Simulation summary

According to RPBE//r2SCAN+rVV10, the reaction GeH3CH3(g) → GeH2CH3* + H* (dissociative adsorption) at neighbouring atoms of two dimers in one row (bare Si and bare Si) on otherwise H-covered Si(001)-2×1 (2.36 nm² cell) (remark: not checked against measurements) has an E_ads before reaction (negative = bound) of 0.00 eV and an E_rxn (product vs. separated reactants) of -2.09 eV.